Calculated properties

Crystal	Symmetry	Case	Method	Result	measured
TlPbI3	Pm-3m	-	GW (G₀W₀@PBE)	calculated minimum direct band gap 1.723 eV	TlPbI3 (Cmcm): band gap 2.3 eV
SrCaTi2O6	Cmmm	-2% biaxial strain in the (001) plane	r2SCAN meta-GGA	cell volume per atom 11.3 A^3/atom	-
AlCu2InO4	P2/m	-	MACE-MPA-0 (machine-learned potential)	cell volume per atom 12.3 A^3/atom	-
stannite-type Ag₂ZnSnS₄	-	-	SevenNet-l3i5+D3(BJ) (machine-learned potential)	cell volume per atom 22.6 A^3/atom	-